With HSE06 ΔSCF on r2SCAN+rVV10 geometries, we obtain for an N atom (in C12H31AlN3; bonded to 2 C and Al) of reacted Al(NEt2)3 (turned into C12H31AlN3 (with H from the slab, on O)) on OH-terminated α-cristobalite SiO₂(101) bearing 4.9 single Si–OH groups per square nanometer (surface coverage 0.61 nm⁻²) (remark: not checked against measurements; other products may be lower) a core-level N 1s binding-energy shift (relative to N bonded to 2 C and Al in gaseous Al(NEt2)3) of -0.16 eV.